According to r²SCAN+rVV10, Ni$_2$NbSe$_6$ (P$\bar{3}$m1) has a volume of 19.7 Å³/atom.
According to r2SCAN, Li$_4$BrCl$_3$ (Pm$\bar{3}$m) has a volume of 17.7 Å³/atom.
At the HSE06+D3 level, YBiO2S (P3m1) shows a volume of 16.8 Å³/atom.
According to r2SCAN, Al4Si2C5 (R-3m) has a volume of 11.0 Å³/atom.